First-principles data

Within r²SCAN, HfZr3As2P2 [P3m1] (remark: metallic, and in good metals electrons carry most of the heat) is found to have a B/G of 1.65, a longitudinal elastic wave velocity (v_l) of 5.89 km/s, a S-wave velocity V_S of 3.41 km/s, an average acoustic velocity of 3.78 km/s, a Debye temperature of 420 K and a minimum phonon thermal conductivity of 0.98 W/(m K).
Within r²SCAN, NbVMn [Imma] (remark: metallic, and in good metals electrons carry most of the heat) is found to have a B/G of 1.92, a longitudinal elastic wave velocity (v_l) of 6.03 km/s, a S-wave velocity V_S of 3.34 km/s, an average acoustic velocity of 3.72 km/s, a Debye temperature of 455 K and a minimum phonon thermal conductivity of 1.2 W/(m K).
the Ca-Ni compound Ca3Ni2 [Cmmm] was studied in r²SCAN (remark: metallic, and in good metals electrons carry most of the heat), where its B/G equals 1.66, its longitudinal elastic wave velocity (v_l) equals 4.41 km/s, its S-wave velocity V_S equals 2.55 km/s, its average acoustic velocity equals 2.83 km/s, its Debye temperature equals 286 K and its minimum phonon thermal conductivity equals 0.61 W/(m K).
GdY3(PO4)4 [Cm] was studied in r²SCAN, where its B/G equals 2.35, its longitudinal elastic wave velocity (v_l) equals 7.10 km/s, its S-wave velocity V_S equals 3.70 km/s, its average acoustic velocity equals 4.14 km/s, its Debye temperature equals 537 K and its minimum phonon thermal conductivity equals 1.5 W/(m K).